Calculated properties

Cs3Al2Sb3 [No. 11], antisite Sb on the Al sublattice / HSE06 (remark: further charges may be stable) / E(0/-) - E_VBM 1.17 eV / E_CBM - E(0/-) 0.08 eV / E(-/2-) - E_VBM 1.25 eV / E_CBM - E(-/2-) 0.00 eV